Calculated properties

According to r2SCAN linear response, hexagonal LiVCl3 (P6_322) (transition: Néel) has a Curie-Weiss temperature by linear response of -407 K, a magnon bandwidth by linear response of 97 meV and a magnon speed by linear response of 44.2 km/s.